LiBa2PtO6 (space group Fm-3m, cubic) was studied in HSE06, where its theoretical VBM–CBM gap equals 0.74 eV. Mn2CoB2 (space group P4/mbm, tetragonal) was studied in r²SCAN, where its absorptive part of the interband relative permittivity at 3 eV equals 17 and its absorptive part of the interband relative permittivity at 5 eV equals 7.9.